Computed values

gas-phase dissociative electron attachment e⁻ + VCl3(OEt) → VCl3 + OEt⁻ by CCSD(T)//ωB97X-D3(BJ) (remark: not checked against measurements; some of this molecule's thresholds have a large triples correction) => 0 K thermochemical threshold energy 1.96 eV
aqueous Cd(OH)(H₂O)₂-SH + HBr reaction (Cd–S cleavage, CdS cluster model), 3 further explicit waters, etchant at 1 mol/L, its parts already together, a path on which the metal first binds the new group by ωB97M-V/SMD//B3LYP-D4 (remark: this method missed its lab check; the change with temperature is unreliable; the metal has fewer neighbors than in many solids, so may react far more easily than its film; the metal may hold too few waters; ωB97M-V's barriers on metals are below measured ones) => overall free-energy barrier ΔG‡ (80 °C, largest climb from the reactants or any earlier minimum) 54.5 kJ/mol, log10 of the pseudo-first-order Eyring rate constant per bond in s⁻¹ at 80 °C and 1 mol/L preassociated etchant 4.8